Computed values

SnRb₂Cl₄F₂ in C2/m / r2SCAN+rVV10 shifted to the HSE06 gap / static refractive index n(0): 1.66 / optical dielectric constant: 2.76 / n at 589 nm: 1.68 / zero-frequency electronic birefringence Δn(0): 0.089 / birefringence at a wavelength of 589 nm: 0.099 / Abbe coefficient: 46